Calculated properties

Calculations on polar Pca2₁ HfO₂ containing Y on 12.5% of cation sites together with compensating O-site vacancies on 3.12% of O sites ((001) film, +2% epitaxial strain, one Hf₂₈Y₄O₆₂ SQS supercell) with r2SCAN+rVV10 yield a mean Z* of Y of 3.93 e, a mean Z* of Hf of 5.12 e and a mean Z* of O of -2.57 e.